Calculated properties

[AM05] tetragonal ZrNb4VIr2 (#115) (remark: doubtful: it includes the strain energy of another functional's geometry): energy of mixing ΔE_mix (reference states: ZrNb5Ir2 and ZrV5Ir2, both in space group P-4m2) = 12.32 meV atom⁻¹